Calculated properties

H2 adsorbed on amorphous SiO2 with 4.1 OH per nm², carrying the product of O-H* + RuCp2 → O-Ru(C5H5)* + CpH (1.45 nm² surface unit cell) was studied in r²SCAN+rVV10 (remark: not checked against measurements; one patch of a glass that a learned potential made; the precursor's own reaction is doubtful; the slab has a lower form), where its molecular adsorption energy (negative if bound) equals -0.39 eV.